First-principles data

HSE06 gives C on N's site next to Ti on Al's site in wurtzite AlN [P63mc] (charge +1, spin 1/2, about C3v symmetry, nucleus: Al with 4 N at 1.89 to 1.90 Å, 4.32 Å from the atom with the most spin, mean of 6 alike) (remark: the isotropic part lacks core polarization) an isotropic ²⁷Al HFCC of -0.23 MHz and a ²⁷Al anisotropic hyperfine constant b (A∥ = a + 2b) of 0.53 MHz. DD-PBE0 on HSE06 geometries predicts that a tungsten interstitial (W_i) in sapphire (Al2O3) (charge +2, spin 1, about S6 symmetry, nucleus: Al with 6 O at 1.82 to 2.00 Å, 3.71 Å from the atom with the most spin, mean of 6 alike) (remark: the isotropic part lacks core polarization) has an isotropic ²⁷Al HFCC of 4.13 MHz and a ²⁷Al anisotropic hyperfine constant b (A∥ = a + 2b) of 0.59 MHz.